{"compound": "lithium aluminum disulfide", "space_group": "I-42d, no. 122", "method": "an optimally tuned hybrid (PBE-based)", "theoretical lowest direct band gap minus fundamental band gap from the optimally tuned hybrid [eV]": 0.00, "optimally tuned short-range exact-exchange fraction [%]": 38.1, "spread Ω of the Wannier function used in the optimal tuning [Å²]": 1.86}
{"compound": "LiCuO2", "space_group": "C2/m, no. 12", "method": "an optimally tuned hybrid (PBE-based, with a spin-orbit correction)", "theoretical lowest direct band gap minus fundamental band gap from the optimally tuned hybrid [eV]": 0.47}
{"compound": "MgB2O4", "space_group": "C2/c", "method": "an optimally tuned hybrid (PBE-based)", "theoretical lowest direct band gap minus fundamental band gap from the optimally tuned hybrid [eV]": 0.24, "optimally tuned short-range exact-exchange fraction [%]": 35.9, "spread Ω of the Wannier function used in the optimal tuning [Å²]": 0.77}
{"compound": "C2ON2", "space_group": "Cmcm, no. 63", "method": "an optimally tuned hybrid (PBE-based)", "theoretical lowest direct band gap minus fundamental band gap from the optimally tuned hybrid [eV]": 0.14, "optimally tuned short-range exact-exchange fraction [%]": 32.5, "spread Ω of the Wannier function used in the optimal tuning [Å²]": 1.61}
{"compound": "SnSbTe2Cl", "space_group": "R3m, no. 160", "method": "an optimally tuned hybrid (PBE-based, with a spin-orbit correction)", "theoretical lowest direct band gap minus fundamental band gap from the optimally tuned hybrid [eV]": 0.00}
{"compound": "HgInAlS4", "space_group": "I-4, no. 82", "method": "an optimally tuned hybrid (PBE-based, with a spin-orbit correction)", "theoretical lowest direct band gap minus fundamental band gap from the optimally tuned hybrid [eV]": 0.00}
{"compound": "barium copper sulfur fluoride", "space_group": "P4/nmm, no. 129", "method": "an optimally tuned hybrid (PBE-based, with a spin-orbit correction)", "theoretical lowest direct band gap minus fundamental band gap from the optimally tuned hybrid [eV]": 0.00}
{"compound": "Rb2Sn2O3", "space_group": "R-3m, no. 166", "method": "an optimally tuned hybrid (PBE-based, with a spin-orbit correction)", "theoretical lowest direct band gap minus fundamental band gap from the optimally tuned hybrid [eV]": 0.00}
{"compound": "Li2SrTa2O7", "space_group": "I4/mmm, no. 139", "method": "an optimally tuned hybrid (PBE-based, with a spin-orbit correction)", "theoretical lowest direct band gap minus fundamental band gap from the optimally tuned hybrid [eV]": 0.40}
{"compound": "NaY(O2)2", "space_group": "Fddd, no. 70", "method": "an optimally tuned hybrid (PBE-based, with a spin-orbit correction)", "theoretical lowest direct band gap minus fundamental band gap from the optimally tuned hybrid [eV]": 0.00}
{"compound": "TiWSb2O8", "space_group": "P1", "method": "an optimally tuned hybrid (PBE-based, with a spin-orbit correction)", "theoretical lowest direct band gap minus fundamental band gap from the optimally tuned hybrid [eV]": 0.02}
{"compound": "Na2CdZnF6", "space_group": "R3, no. 146", "method": "an optimally tuned hybrid (PBE-based, with a spin-orbit correction)", "theoretical lowest direct band gap minus fundamental band gap from the optimally tuned hybrid [eV]": 0.00}
{"compound": "alpha-TiNBr", "space_group": "Pmmn", "method": "an optimally tuned hybrid (PBE-based, with a spin-orbit correction)", "theoretical lowest direct band gap minus fundamental band gap from the optimally tuned hybrid [eV]": 0.00}
{"compound": "ZnGaBO4", "space_group": "I-4, no. 82", "method": "an optimally tuned hybrid (PBE-based, with a spin-orbit correction)", "theoretical lowest direct band gap minus fundamental band gap from the optimally tuned hybrid [eV]": 0.23}
{"compound": "AgGaSiTe4", "space_group": "I-4", "method": "an optimally tuned hybrid (PBE-based, with a spin-orbit correction)", "theoretical lowest direct band gap minus fundamental band gap from the optimally tuned hybrid [eV]": 0.26}
{"compound": "Na3YIn2O6", "space_group": "C2/m, no. 12", "method": "an optimally tuned hybrid (PBE-based, with a spin-orbit correction)", "theoretical lowest direct band gap minus fundamental band gap from the optimally tuned hybrid [eV]": 0.22}
{"compound": "Mg3Zn2O5", "space_group": "I4/mmm, no. 139", "method": "an optimally tuned hybrid (PBE-based, with a spin-orbit correction)", "theoretical lowest direct band gap minus fundamental band gap from the optimally tuned hybrid [eV]": 0.90}
{"compound": "In3Se3Br", "space_group": "P3m1, no. 156", "method": "an optimally tuned hybrid (PBE-based, with a spin-orbit correction)", "theoretical lowest direct band gap minus fundamental band gap from the optimally tuned hybrid [eV]": 0.01}
{"compound": "petedunnite (CaZnSi2O6)", "space_group": "C2/c, no. 15", "method": "an optimally tuned hybrid (PBE-based, with a spin-orbit correction)", "theoretical lowest direct band gap minus fundamental band gap from the optimally tuned hybrid [eV]": 0.20}
{"compound": "Tl4SrV2O8", "space_group": "I4_1/a, no. 88", "method": "an optimally tuned hybrid (PBE-based, with a spin-orbit correction)", "theoretical lowest direct band gap minus fundamental band gap from the optimally tuned hybrid [eV]": 0.15}
{"compound": "NO2ClF2", "space_group": "P-1, no. 2", "method": "an optimally tuned hybrid (PBE-based)", "theoretical lowest direct band gap minus fundamental band gap from the optimally tuned hybrid [eV]": 0.09, "optimally tuned short-range exact-exchange fraction [%]": 57.5, "spread Ω of the Wannier function used in the optimal tuning [Å²]": 1.82}
{"compound": "LiCdPS4", "space_group": "I-4, no. 82", "method": "an optimally tuned hybrid (PBE-based, with a spin-orbit correction)", "theoretical lowest direct band gap minus fundamental band gap from the optimally tuned hybrid [eV]": 0.38}
{"compound": "CsHgCl3", "space_group": "P4/mbm, no. 127", "method": "an optimally tuned hybrid (PBE-based, with a spin-orbit correction)", "theoretical lowest direct band gap minus fundamental band gap from the optimally tuned hybrid [eV]": 0.88}
{"compound": "Na2ZnTiSe4", "space_group": "I-4, no. 82", "method": "an optimally tuned hybrid (PBE-based, with a spin-orbit correction)", "theoretical lowest direct band gap minus fundamental band gap from the optimally tuned hybrid [eV]": 0.34}
{"compound": "Tl3V5O14", "space_group": "P31m, no. 157", "method": "an optimally tuned hybrid (PBE-based, with a spin-orbit correction)", "theoretical lowest direct band gap minus fundamental band gap from the optimally tuned hybrid [eV]": 0.02}
{"compound": "Rb2H(OH)", "space_group": "Cm, no. 8", "method": "an optimally tuned hybrid (PBE-based, with a spin-orbit correction)", "theoretical lowest direct band gap minus fundamental band gap from the optimally tuned hybrid [eV]": 0.02}
{"compound": "strontium hydride", "space_group": "Fm-3m, no. 225", "method": "an optimally tuned hybrid (PBE-based, with a spin-orbit correction)", "theoretical lowest direct band gap minus fundamental band gap from the optimally tuned hybrid [eV]": 2.42}
{"compound": "rock salt strontium telluride", "space_group": "Fm-3m, no. 225", "method": "an optimally tuned hybrid (PBE-based, with a spin-orbit correction)", "theoretical lowest direct band gap minus fundamental band gap from the optimally tuned hybrid [eV]": 0.90}
{"compound": "potassium diiodoargentate", "space_group": "Cmc2_1, no. 36", "method": "an optimally tuned hybrid (PBE-based, with a spin-orbit correction)", "theoretical lowest direct band gap minus fundamental band gap from the optimally tuned hybrid [eV]": 0.01}
{"compound": "Hg2GeSe4", "space_group": "I-4, no. 82", "method": "an optimally tuned hybrid (PBE-based, with a spin-orbit correction)", "theoretical lowest direct band gap minus fundamental band gap from the optimally tuned hybrid [eV]": 0.00}
{"compound": "zinc blende gallium nitride", "space_group": "F-43m, no. 216", "method": "an optimally tuned hybrid (PBE-based, with a spin-orbit correction)", "theoretical lowest direct band gap minus fundamental band gap from the optimally tuned hybrid [eV]": 0.00}
{"compound": "KInO2", "space_group": "P6_3/mmc, no. 194", "method": "an optimally tuned hybrid (PBE-based, with a spin-orbit correction)", "theoretical lowest direct band gap minus fundamental band gap from the optimally tuned hybrid [eV]": 0.08}